Simulation summary

SnSi₂O₆ (C222) (constrained to the GeSi₂O₆ lattice) was studied in HSE06@PBE, where its theoretical E_gap equals 5.20 eV. CaZnCl₄ (P2/m) was studied in SevenNet-0+D3(BJ) (machine-learned potential), where its lowest q = 0 optical phonon frequency ν_opt (minus sign if imaginary) equals 68.98 cm^-1. Within PBEsol, CaRh2 (Fd-3m) is found to have an atomic volume of 17.2 Å3/atom. Al3PAsSb (Cm) was studied in PBE, where its enthalpy of formation equals -0.39 eV per atom. Within PBE, MgGa₂GeN₄ (I4̄) (under biaxial strain of -0.75% in the (001) plane) is found to have a theoretical Eg (direct) of 2.037 eV. Within SevenNet-l3i5 (machine-learned potential), Hf₂TiTaO₈ (P2/m) (remark: without LO-TO splitting) is found to have a highest optical phonon frequency at Γ of 724 cm^-1. Within PBE, MgCuOS (Pmmm) is found to have a theoretical E_gap of 0.00 eV. MgCd₃Zn₂S₆ (P3m1) (ε = +1.5% along [11̄00], all other strain components zero) was studied in PBE, where its E_strain equals 1.216 meV atom⁻¹ and its axial stress under uniaxial loading (tensile positive) equals 1.280 GPa. Within PET-MAD-S 1.6 (machine-learned potential), CuInSSe (R3m) is found to have an atomic volume of 22.6 Å3/atom. Within r2SCAN, HfNbP₂ (P3̄m1) (P3̄m1-type order, 25% pairs of dissimilar atoms) is found to have a theoretical E_gap of 0.00 eV. Within PET-MAD-S 1.6 (machine-learned potential), WGeSiO6 (P2) (-1% biaxial strain in the (001) plane) is found to have an atomic volume of 15.4 Å3/atom. NaAgCl₂ (Amm2) was studied in PBE+D4, where its hole effective mass mh* harmonically averaged over directions equals 1.505 mₑ. Cs2HgBiCl6 (P4/mmm) was studied in PBEsol, where its calculated density equals 4.439 g/cm^3, its average nearest-neighbor distance equals 2.885 Å, its a-axis length equals 5.430 Å, its c equals 11.26 Å and its ⟨dNN⟩ (Hg site, 6-fold coordination) equals 2.793 Å. Within PBEsol, SnSi₂N₄ (Imma) is found to have a conduction-band effective mass of 0.38 mₑ. Sr2ZrNbO6 (I4/m) (-1.2% biaxial strain in the (100) plane) was studied in LDA, where its atomic volume equals 12.9 Å3/atom. PtNi₃Pd₂Si₂ (Pm) was studied in SevenNet-l3i5 (machine-learned potential), where its G_Hill equals 48.28 GPa and its VRH-averaged elastic modulus E equals 133.0 GPa.